Calculated properties

MnBO3 (space group C2/c, #15) was studied in GW (G₀W₀@r²SCAN), where its calculated minimum direct band gap equals 1.65 eV, its calculated band-gap energy (incl. SOC) equals 1.57 eV, its abs(E_VBM↑ − E_VBM↓) equals 1.99 eV, its energy separation between the spin-up and spin-down conduction band minima equals 1.67 eV, its quasiparticle weight at the valence band maximum equals 0.69 and its spectral weight of the quasiparticle peak at the CBM equals 0.66. half-Heusler YAuSn was studied in HSE06, where its calculated minimum direct band gap equals 1.45 eV and its calculated band-gap energy (incl. SOC) equals 0.00 eV. Mn5(HAsO4)2(AsO4)2·10H2O (space group P-1, #2) was studied in HSE06, where its calculated minimum direct band gap equals 4.12 eV. Within GW (G₀W₀@r²SCAN), double perovskite Ba2MnMoO6 (space group Fm-3m) is found to have a calculated minimum direct band gap of 2.04 eV, a calculated band-gap energy (incl. SOC) of 2.03 eV, a quasiparticle weight at the valence band maximum of 0.66 and a spectral weight of the quasiparticle peak at the CBM of 0.75.